Simulation summary

- wurtzite GaN (space group P6$_3$mc), interstitial Ni atom, in the q = 0 charge state: DFT (r2SCAN) (remark: such values missed their lab check) initial-state shift in N 1s core-electron binding energy (ΔCEBE) from its perfect-crystal value, for a single atom 3.3 Å from the defect center 0.20 eV, initial-state N 1s core-level binding-energy shift relative to the perfect crystal (single atom 3.5 Å from the defect center, lower value of the 2 inequivalent sites at that distance) 0.07 eV, initial-state N 1s core-level binding energy shift relative to the pristine crystal for an atom 3.5 Å from the defect center (higher value of 2 inequivalent site types at that distance) 0.20 eV